DFT results

Pd2TeO6 in No. 149; hybrid DFT (HSE06); formation energy -0.55 eV per atom
Hf2SnO6 in No. 65; DFT (r2SCAN); formation energy -3.13 eV per atom
RbCrH2O in No. 63; DFT (r2SCAN); formation energy -0.91 eV per atom
Ba9Dy4Ga2O18 in No. 165; hybrid DFT (HSE06); formation energy -2.85 eV per atom
Li4Ti3O8 in No. 5; DFT (r2SCAN); formation energy -2.92 eV per atom
LuAu2Cd in No. 225; DFT (r2SCAN); formation energy -0.69 eV per atom
GdNbC2 in P63/mmc; DFT (r2SCAN); formation energy -0.45 eV per atom
Ca2Pt2Cd in No. 71; DFT (r2SCAN); formation energy -0.89 eV per atom
Ba2BiVO6 in No. 36; DFT (r2SCAN); formation energy -2.64 eV per atom
ZrMn6Sn6 in P6/mmm; DFT-PBE; formation energy -0.08 eV per atom
PtO(OH) in No. 31; hybrid DFT (HSE06); formation energy -0.49 eV per atom
MgZr2Be2 in No. 127; DFT-PBE; formation energy -0.06 eV per atom